Calculated properties

| formula | space group | system | functional | remark | result | experiment |
|---|---|---|---|---|---|---|
| Ti2CN | R-3m | (11-20) surface, 7.6 Å film | DFT-PBE | - | surface formation energy 3.1 J/m^2 | - |
| (110)-oriented B2 CoFe surface | Pm3̄m, No. 221 | slab thickness = 7.9 Å | SevenNet-0 (machine-learned potential) | - | surface formation energy 2.0 J/m^2 | - |
| (010)-oriented Ni₂PI surface | Cm, No. 8 | slab thickness = 7.4 Å | DFT (LDA) | - | density of states N(E) averaged over approximately EF ± 0.2 eV 0.550 states/eV per atom | - |
| PbGe | F-43m | (110) surface, 9.1 Å film | DFT-PBE | doubtful | density of states N(E) averaged over approximately EF ± 0.2 eV 0.190 states/eV per atom | - |
| LiTiO2 | I41/amd | Pb substituting for Li, 12.5% Pb | PW91 | - | density of states N(E) averaged over approximately EF ± 0.4 eV 0.410 states/eV per atom | - |
| ordered GeS₀.₅Se₀.₅ | P2₁/m, No. 11 | nanosheet, 2-layer | rev-vdW-DF2 | doubtful | conduction-band effective mass 1.49 m₀ | - |
| FeSi-type osmium monosilicide | - | neutral V_Os defect, 32-atom host supercell, Si-rich regime | DFT (r2SCAN) | doubtful: it includes the strain energy of another functional's geometry | formation energy 0.0 eV | - |
| ordered FeSn₀.₅Si₀.₅ | P6̄m2, No. 187 | - | DFT-PBEsol | - | cell volume per atom 15 Å³ per atom | - |
| ordered GaP₀.₅As₀.₅ | Pmn2₁, No. 31 | - | revPBE+D3(BJ) | - | E_f -0.3 eV/atom | - |
| MgZn₂O₃ | Cm, No. 8 | Ni_Zn defect (site 2 of 4), sublattice concentration 1/12 | DFT-PBE | doubtful | calculated occupied-unoccupied gap 0.077 eV | - |
| (001)-oriented B1 sodium chloride surface | - | slab thickness = 14.0 Å | HSE06@PBE | - | ionization energy 7.7 eV | NaCl (Fm-3m): ionisation energy = 9 eV |
| SnGe₆C | P3m1, No. 156 | Sb_Sn defect, sublattice concentration 1/4 | DFT-PBE | doubtful: it includes the strain energy of another functional's geometry | substitution energy E_sub 0.9 eV | - |
| (111)-oriented YSn₃ surface | Pm3̄m, No. 221 | slab thickness = 8.0 Å | PBEsol+SOC | doubtful | density of states N(E) averaged over approximately EF ± 0.2 eV 0.367 states/eV per atom | - |
| (001)-oriented CoRu surface | Cmcm, No. 63 | slab thickness = 7.8 Å | DFT-PBEsol | - | density of states N(E) averaged over approximately EF ± 0.2 eV 1.484 states/eV per atom; spin polarization near EF -5.68 %; largest on-site spin moment 1.331 μ_B | - |
| CsKNO₈Br | F222, No. 22 | - | WC | doubtful: the average over energy may be far from the value at the Fermi level itself, and can even change the other way | density of states N(E) averaged over approximately EF ± 0.4 eV 0.635 states/eV per atom | - |
| (111)-oriented bcc chromium surface | - | slab thickness = 8.9 Å | r2SCAN+rVV10 | - | density of states N(E) averaged over approximately EF ± 0.2 eV 0.842 states/eV per atom | - |
| Ga2NAs | C2/m | - | DFT-PBEsol | - | lattice parameter a 12.29 Å; unit cell dimension b 3.548 Å; lattice parameter c 6.222 Å; theoretical density 5.678 g/cm³; avg. NN distance rNN 1.984 Å; lattice angle β of the conventional cell 100.0 ° | - |
| Ti₂SiGeN₄O₂ | P1, No. 1 | - | revPBE | doubtful | hole conductivity effective mass (directional harmonic mean) 1.835 m₀ | - |
| In3Sb3SeTe2S6 | Cm | - | PBE+D3(BJ) | - | ΔH_mix relative to In₃Sb₃SeTe₈ (Cm) and In₃Sb₃SeS₈ (Cm) 18.98 meV/atom | - |
| HfPtS2Se2 | Pm | sheet, 1 layer | DFT (LDA) | - | conduction-band effective mass 0.39 m₀ | - |
| Sb₄SSe₃I₄ | Pm, No. 6 | - | HSE06@PBE | - | calculated widest gap in the density of states around EF 1.931 eV; calculated occupied-unoccupied gap 1.931 eV | - |
| (001)-oriented rutile germania surface | P4₂/mnm, No. 136 | slab thickness = 8.7 Å | HSE06@PBE | - | electron affinity 6.4 eV | - |
| selenium monosulfide (SeS) | P2, No. 3 | - | PBE+D3(BJ) | - | calculated E_gap 0.9 eV | - |
| (100)-oriented VMnC surface | I4̄m2, No. 119 | slab thickness = 5.9 Å | DFT-PBEsol | doubtful | avg. NN distance rNN 1.916 Å; distance between the top and bottom atomic planes of the slab 4.309 Å; min. internuclear distance 1.805 Å | - |